{"compound": "GaAlAs2(11-20) surface", "space_group": "R3m", "system": "d_slab = 10.0 Å", "method": "BLYP", "electron affinity [eV]": 3.79}
{"compound": "SiGe3", "space_group": "Imm2", "system": "(010) surface, 6.5 Å film, hydrogen-capped", "method": "PBEsol", "electron affinity [eV]": 3.72}